First-principles data

Q: What does TASK give for C15 NbCo2 (space group Fd-3m)?
A: The DOS near E_F (about ±0.2 eV) is 1.403 states/eV per atom.

Q: What does GGA-PBEsol give for Pt2CuAl4 (space group I4/mmm) (constrained to the Co2CuAl4 lattice)?
A: The DOS near E_F (about ±0.2 eV) is 0.313 states/eV per atom, the Voigt–Reuss–Hill shear modulus is 79.15 GPa, the isotropic Young's modulus in the Voigt–Reuss–Hill (VRH) scheme is 211.1 GPa, the c13 is 177.4 GPa, the c33 is 272.9 GPa and the c44 is 104.4 GPa.

Q: What does vdW-DF3-opt2 give for InB3N3P (space group Amm2) (pressure: 4 GPa)?
A: The DOS near E_F (about ±0.2 eV) is 0.334 states/eV per atom.

Task: estimate the vdW-DF-cx result for Au4CuZnGa2 (space group P4/mmm).
Answer: DOS near E_F (about ±0.2 eV) 0.295 states/eV per atom

Q: What does r2SCAN meta-GGA give for SrNbPO2 (space group P4/mmm)?
A: The DOS near E_F (about ±0.2 eV) is 0.080 states/eV per atom.

Task: estimate the r2SCAN meta-GGA result for Co3Ni (space group P-6m2) (at 8 GPa).
Answer: DOS near E_F (about ±0.2 eV) 0.728 states/eV per atom, mean Fermi velocity ⟨v_F⟩ 3.824 10⁵ m/s, spin polarization P close to the Fermi level -66.21 % and highest spin moment of any atom 1.810 Bohr magnetons

Q: What does PBEsol+SOC give for SrCuMnGe2 (space group I-4m2)?
A: The DOS near E_F (about ±0.2 eV) is 0.530 states/eV per atom, the highest spin moment of any atom is 3.186 Bohr magnetons and the largest absolute orbital contribution to an atom's magnetic moment is 0.013 Bohr magnetons.

Q: What does rev-vdW-DF2 give for Hf6PtAl2 (space group P-62m) (-0.8% [1-100] uniaxial strain)?
A: The DOS near E_F (about ±0.2 eV) is 0.886 states/eV per atom.

Task: estimate the HSE06 hybrid DFT result for Zr2GeC MAX phase.
Answer: DOS near E_F (about ±0.2 eV) 0.278 states/eV per atom

Q: What does r2SCAN meta-GGA give for Cd3Hg2Se3Te2 (space group R3m) (pressure: 4 GPa)?
A: The DOS near E_F (about ±0.2 eV) is 0.356 states/eV per atom.

Task: estimate the r2SCAN meta-GGA result for AgCu7 (space group P-6m2) (pressure: 9 GPa).
Answer: DOS near E_F (about ±0.2 eV) 0.293 states/eV per atom

Task: estimate the TM result for VMo5Sn2 (space group P-4m2).
Answer: DOS near E_F (about ±0.2 eV) 0.585 states/eV per atom

Q: What does GGA-PBEsol give for NbZn2Al (space group P4/mmm)?
A: The DOS near E_F (about ±0.2 eV) is 0.237 states/eV per atom, the mean Fermi velocity ⟨v_F⟩ is 6.597 10⁵ m/s, the Voigt–Reuss–Hill shear modulus is 91.13 GPa, the isotropic Young's modulus in the Voigt–Reuss–Hill (VRH) scheme is 224.2 GPa, the c11 is 247.8 GPa and the c12 is 83.41 GPa.

Q: What does WC give for Ir5Ag (space group P4/mmm)?
A: The DOS near E_F (about ±0.2 eV) is 0.918 states/eV per atom.

Task: estimate the HSE06 hybrid DFT result for CoRu2Sb (space group Fm-3m).
Answer: DOS near E_F (about ±0.2 eV) 0.279 states/eV per atom, spin polarization P close to the Fermi level 52.19 % and highest spin moment of any atom 2.210 Bohr magnetons

Q: What does vdW-DF-C09 give for Sr2Ni4GeP3 (space group Amm2)?
A: The DOS near E_F (about ±0.2 eV) is 0.579 states/eV per atom.